Compound	Symmetry	System	Theory	Remark	Result
GaSb	F-43m	in compression along [100], other stresses relaxed	r²SCAN	not checked against measurements	compressive σ_ideal (Cauchy stress, first peak) 6.19 GPa; compressive strain (L0 − L)/L0 at the stress peak 18 %; ideal strength to Young's modulus ratio 0.097
TiAl	P4/mmm	L10 structure, in compression along [001], other stresses relaxed	PBEsol	not checked against measurements; in r2SCAN an instability sets in before the peak	compressive σ_ideal (Cauchy stress, first peak) 9.82 GPa; compressive strain (L0 − L)/L0 at the stress peak 13 %